Formula & Space group & System & Functional & Remark & Result \\
\hline
α-quartz silicon(IV) oxide & - & sulfur-for-oxygen substitution, in its lowest form at each charge & DD-r2SCAN & not checked against measurements & defect relaxation volume in charge state +1 at EF = E_VBM 12.9 Å^3; relaxation volume of the defect with charge +1, electron chemical potential at the CBM 33.6 Å^3 \\
amorphous InGaZnO₄ quenched at 3 K/ps & - & O atom (bonded to 2 In, 1 Ga and 2 Zn; to 2 In, 1 Ga and 1 Zn without the defect; 2.43 Å from the defect) at an O vacancy (charge +2; the missing O was bonded to 1 In, 1 Ga and 2 Zn; nearest metals Zn at 2.1 Å, Zn at 2.2 Å, Ga at 2.2 Å, In at 2.3 Å and Ga at 2.9 Å) & LAK on r2SCAN geometries & such values missed their lab check; a learned potential made the glass & ¹⁷O quadrupolar coupling constant C_Q -1.94 MHz \\
trigonal platinum dibismuthide & P31m, No. 157 & r2SCAN structure & LAK + Boltzmann transport with a constant relaxation time & the same calculation in r2SCAN missed its lab check on Hall coefficients for a constant mean free path; without dispersion, so weakly bound layers or chains may lie too far apart & ordinary low-field Hall coefficient RH for B ∥ a at 295 K (negative for electrons) 3.13 ×10⁻¹⁰ m³/C; low-field ordinary RH (295 K, H ∥ c) 6.93 ×10⁻¹⁰ m³/C; ordinary RH at 295 K (low-field limit, directional average, negative if electron-like) 4.39 ×10⁻¹⁰ m³/C \\
zinc monoselenide (ZnSe) & F4̄3m, No. 216 & intrinsic SF on (111), under 2% compressive biaxial strain in the plane, repeated every 46 Å & r2SCAN & not checked against measurements; a shift away from the gap comes only from the repetition & calculated bandgap narrowing -0.002 eV; ΔEv relative to the perfect crystal 0.005 eV; conduction band offset relative to the perfect crystal (positive upward) 0.007 eV \\
VN(110)/w-AlN(0001)/VN(110) heterostructure under short-circuit boundary conditions & - & 8 cation planes thick, rock-salt VN strained to fit the film, abrupt single-domain model & spin-polarized r2SCAN+rVV10 on geometries relaxed without spin & the same calculation in r2SCAN+rVV10 missed its lab check; the electrode is strained by up to 7.3%; an electrode reconstructed; includes any change in the interface's bonding & electron barrier with polarization pointing away from the electrode minus that with it pointing toward the electrode 0.48 eV \\
Ru at the Σ5 (210)[001] symmetric tilt grain boundary in fcc Rh & - & substituting for Rh 3.7 Å from the boundary plane, one solute atom per 0.81 nm² & r2SCAN & this method missed its lab check & segregation energy from substitutional solution in bulk rhodium (negative when the solute is bound) 0.03 eV \\
β-Si₃N₄(0001) with 6.0 OH/nm² and 6.0 NH/nm² & - & bis(ethylcyclopentadienyl)ruthenium adsorbed on a full inhibitor layer of (dimethylamino)trimethylsilane (bound by SiMe3(NMe2) + H* → SiC3H9* + C2H7N; 2.0 per nm²), less one molecule per cell,, 1.50 nm² cell & transition-state theory on rev-vdW-DF2//r2SCAN+rVV10 & not checked against measurements; the slab has a lower form; with estimated vibrations & Arrhenius activation energy for molecular desorption (250 °C) 0.87 eV; log10(k_des/s⁻¹) for molecular desorption at 150 °C 7.8; log10(k_des/s⁻¹) for molecular desorption at 250 °C 9.8; log10(k_des/s⁻¹) for molecular desorption at 350 °C 11.2 \\
dissociative electron attachment to gas-phase SiHClI yielding I⁻ and SiHCl & - & - & CCSD(T)//ωB97X-D3(BJ) & not checked against measurements & thermodynamic threshold (T = 0 K) -1.13 eV \\